Computed values

Compound & System & Functional & Remark & Core-level C 1s binding-energy shift (relative to C bonded to 3 H and O in gaseous SiMe(OMe)3) [eV] \\
\hline
α-cristobalite SiO2(101) with 4.9 Q³ silanols/nm² & C atom (in C3H9O2Si; bonded to 3 H and O; one of 2 alike) of the adsorbed product of the step O-H* + SiMe(OMe)3 → O-SiMe(OMe)2* + MeOH, adsorbed at an areal density of 0.61/nm² & HSE06 ΔSCF on r2SCAN+rVV10 geometries & not checked against measurements; the product may have lower forms & 0.20 \\